Computed values

Si(100)-(2×1), with one F on each dimer atom, etch step (*Ge)2(*GeF)SiF → the surface without it + SiF2(g) (SiF2 leaving, with its neighbour's F; Ge in place of three of the site's Si neighbours), 1.18 nm² cell | r2SCAN+rVV10 (remark: for the first to leave a perfect terrace) | ΔZPE for the step to the separated products: -0.11 eV
(100)-(2×1) Si$_{0.5}$Ge$_{0.5}$ with one H on each dimer atom, etch step (*Ge)(*GeH)(*Si)SiH + F2(g) → (*Ge)(*Si)SiHF + *GeHF (F2 breaking the Si-Ge dimer bond), at a site where one Si atom starts bonded to H at 1.49, Si at 2.36, Ge at 2.40, Ge at 2.45 Å, 1.22 nm² cell | r2SCAN+rVV10 (remark: one random arrangement of the alloy) | zero-point energy correction to the reaction energy, from separated reactants to product: 0.07 eV
clean Si(001) 2×1, reaction 2 Sb (top layer) → Sb2(g) + a dimer vacancy (desorption of a group V dimer) at the two atoms of one dimer (bare Sb and bare Sb), 2.36 nm² cell | r2SCAN+rVV10 (remark: its electronic state is in doubt) | zero-point vibrational contribution to the energy of reaction to the separated products: -0.10 eV
amorphous Si2N2O, reaction Si-N + NH3 → Si-NH2 + H-N of one molecule with one Si-N bond, at one 1.69 Å bond picked as typical, with the attacked Si bonded to 1 O and 3 N, and the leaving N to 3 Si at angles of 90° and 156° to the bond | r2SCAN+rVV10 (remark: a learned potential made the glass; other bonds change too; the attacked bond doesn't fully break) | zero-point energy correction to the reaction energy (relative to the free gas and the empty glass): 0.16 eV
glassy Zr$_2$Al$_2$O$_7$, reaction Al-O + HF → Al-F + H-O of one molecule with one Al-O bond, at one 1.76 Å bond picked for a low product, with the attacked Al bonded to 4 O, and the leaving O to 3 Al at angles of 116° and 141° to the bond | r2SCAN+rVV10 (remark: a learned potential made the glass; other bonds change too; the molecule splits at another bond first; the attacked bond doesn't fully break) | zero-point energy correction to the reaction energy (relative to the free gas and the empty glass): 0.13 eV
(0001) surface of ruthenium carrying 6.0 Cl per nm² on the terrace, etch step *RuO2 + *Cl → RuO2Cl(g) (the Ru is an adatom, and takes Cl from the terrace), 1.01 nm² cell | r2SCAN+rVV10 (remark: the open-shell product is less sure) | ΔZPE for the step to the separated products: -0.03 eV
Ge(001)-(2×1):H surface, apart from the reacting sites, reaction GeH3* + H* → GeH2* + H2(g) (elimination from an adsorbed fragment; the group's H leaves with the other site's H) at the two atoms of one dimer (Ge-GeH3 and Ge-H), 2.56 nm² cell | r2SCAN+rVV10 (remark: the path's product lies well above the lowest) | zero-point vibrational contribution to the energy of reaction to the separated products: -0.15 eV
α-cristobalite SiO$_2$(101) surface with a single-silanol density of 4.9 nm⁻², reaction Ta-O-H* + Hf(NMe2)4 → Ta-O-Hf(NMe2)3* + HNMe2 (next cycle's ligand exchange; following O-H* + TaCl5 → O-TaCl4* + HCl and then O-TaCl4* + H2O → O-TaCl3(OH)* + HCl and then O-TaCl3(OH)* + H2O → O-TaCl2(OH)2* + HCl and then O-TaCl2(OH)2* + H2O → O-TaCl(OH)3* + HCl and then O-TaCl(OH)3* + H2O → O-Ta(OH)4* + HCl; the grafted Ta is bonded to one O and one OH of the surface), 1.63 nm² cell | r2SCAN+rVV10 | ΔE$_{ZPE}$ of the overall reaction, from separated reactants to separated products: 0.05 eV
amorphous SiBCN with 8% H (modelled as Si28B24N54C8H10), reaction Si-N + H2 → Si-H + H-N of one molecule with one Si-N bond, at one 1.77 Å bond picked as typical, with the attacked Si bonded to 4 N, and the leaving N to 1 B and 2 Si at angles of 110° and 130° to the bond | r2SCAN+rVV10 (remark: the glass is a bond-switching model; other bonds change too; this glass's gap and easiest reactions may be those of defects; the attacked bond doesn't fully break) | zero-point energy correction to the reaction energy (relative to the free gas and the empty glass): 0.37 eV
clean W(110), etch step HCl(g) → Cl (on 3 W) + H (on 3 W) (HCl breaking its H-Cl bond), 1.13 nm² cell | r2SCAN+rVV10 | zero-point energy correction to the reaction energy, from separated reactants to product: 0.03 eV
clean Rh(111), reaction ZnEt2 → ZnEt* + Et* (dissociative adsorption), 0.99 nm² cell | r2SCAN+rVV10 (remark: r2SCAN+rVV10's magnetism here may be an artefact) | zero-point energy correction to the reaction energy from the separated reactants to the product: -0.05 eV
Ir(111) with 1.0 O per nm² on its terrace, etch step *Ir + *O → IrO(g) (the Ir is an adatom, and takes O from the terrace), 1.02 nm² cell | r2SCAN+rVV10 (remark: the open-shell product is less sure) | ΔZPE for the step to the separated products: -0.03 eV
β-Si$_3$N$_4$(0001) surface without terminating groups, etch step SF4(g) → 3 F (each on 1 Si) + SF (on 1 N), with the surface's Si-N parted (SF4 breaking its S-F bond), 1.50 nm² cell | r2SCAN+rVV10 (remark: the surface is metastable, as it has a lower form) | ZPE correction to the reaction energy (separated reactants → product): 0.05 eV
uncovered AlN (10$\bar{1}$0) crystal face, etch step SOCl2(g) → Cl (on 1 Al) + SOCl (on 1 Al and 1 N) (SOCl2 breaking its S-Cl bond), 0.93 nm² cell | r2SCAN+rVV10 | ZPE correction to the reaction energy (separated reactants → product): 0.03 eV
P-doped amorphous SiO2 (PSG) with eight Si atoms for every P atom (simulation cell Si$_{32}$P$_4$O$_{74}$), reaction Si-O + HF → Si-F + H-O of one molecule with one Si-O bond, at one 1.6 Å bond picked for a low transition state, with the attacked Si bonded to 4 O, and the leaving O to 2 Si at an angle of 147° to the bond | r2SCAN+rVV10 (remark: the glass is a bond-switching model; the molecule splits at another bond first) | zero-point energy correction to the reaction energy (relative to the free gas and the empty glass): 0.12 eV
fluorinated bixbyite In2O3(111), with 3.4 F per nm², ligand transfer F* + Si(CH3)3(NMe2) → NMe2* + SiF(CH3)3, which hands NMe2 to a top In atom (originally bonded to 3 O and 3 F), 1.78 nm² cell | r2SCAN+rVV10 (remark: the product has a lower form) | zero-point contribution to the reaction energy with reactants and products both at infinite separation: 0.00 eV
(110) surface of niobium carrying 4.9 Cl per nm² on the terrace, etch step *NbOCl + *Cl → NbOCl2(g) (the Nb is an adatom, and takes Cl from the terrace), 1.23 nm² cell | r2SCAN+rVV10 (remark: the open-shell product is less sure) | ΔZPE for the step to the separated products: -0.05 eV
otherwise H-covered Si(001)-2×1, with one Sn atom just under the site, reaction Cl* + H* → HCl(g) (recombinative desorption) at the two atoms of one dimer (Si-Cl and Si-H), 2.36 nm² cell | r2SCAN+rVV10 | zero-point vibrational contribution to the energy of reaction to the separated products: -0.08 eV
glassy HfO$_2$, reaction Hf-O + HCl → Hf-Cl + H-O of one molecule with one Hf-O bond, at one 2.12 Å bond picked as typical, with the attacked Hf bonded to 6 O, and the leaving O to 4 Hf at angles of 89°, 102° and 137° to the bond | r2SCAN+rVV10 (remark: a learned potential made the glass; other bonds change too; the molecule falls apart with no barrier) | zero-point energy correction to the reaction energy (relative to the free gas and the empty glass): 0.16 eV
GaN(10$\bar{1}$0) surface, no adsorbates or surface termination groups, reaction Hf(NMe2)4 → Hf(NMe2)3* + NMe2* (dissociative adsorption), 0.99 nm² cell | r2SCAN+rVV10 (remark: other bonds change too) | zero-point energy correction to the reaction energy from the separated reactants to the product: -0.02 eV
(110) surface of molybdenum carrying 0.9 F per nm² on the terrace, etch step *MoOF2 + *F → MoOF3(g) (the Mo is an adatom, and takes F from the terrace), 1.12 nm² cell | r2SCAN+rVV10 (remark: a structure isn't fully relaxed; the open-shell product is less sure) | ΔZPE for the step to the separated products: -0.03 eV
amorphous sp² network of BN, reaction B-N + HF → B-F + H-N of one molecule with one B-N bond, at one 1.44 Å bond picked as typical, with the attacked B bonded to 3 N, and the leaving N to 3 B at angles of 104° and 120° to the bond | r2SCAN+rVV10 (remark: the glass is a bond-switching model; the molecule falls apart with no barrier) | zero-point energy correction to the reaction energy (relative to the free gas and the empty glass): 0.16 eV
amorphous SnO2, reaction Sn-O + HF → Sn-F + H-O of one molecule with one Sn-O bond, at one 1.93 Å bond picked for a low transition state, with the attacked Sn bonded to 5 O, and the leaving O to 2 Sn at an angle of 141° to the bond | r2SCAN+rVV10 (remark: a learned potential made the glass; other bonds change too; the molecule falls apart with no barrier; the attacked bond doesn't fully break) | zero-point energy correction to the reaction energy (relative to the free gas and the empty glass): 0.11 eV
otherwise H-covered 4H-SiC(000-1) with bilayer steps, reaction H(g) + SiH3* → SiH2* + H2(g) (abstraction by a radical) at a surface Si atom at a step's edge, a neighbouring Si bears H, 2.62 nm² cell | r2SCAN+rVV10 | ΔE$_{ZPE}$ of the overall reaction, from separated reactants to separated products: 0.02 eV